First-principles data

Calculations on a Cr atom occupying a Hf lattice site (Cr_Hf) in monoclinic HfO2 [P2_1/c, #14] (charge 0, spin 1, about C1 symmetry, nucleus: O with 3 Hf at 2.06 to 2.12 Å, 2.76 Å from the atom with the most spin) with HSE06 yield an isotropic ¹⁷O hyperfine constant A_iso of -2.84 MHz, a ¹⁷O anisotropic HFCC A_aniso (A∥ = A_iso + 2A_aniso) of -1.23 MHz, an eQV_zz/h at the ¹⁷O nucleus of 2.11 MHz, an electric field gradient asymmetry parameter of 0.30, a N↑ − N↓ in the atom's Voronoi cell of 0.010 electrons and a s-orbital spin population in the atom's PAW sphere of 0.001 electrons.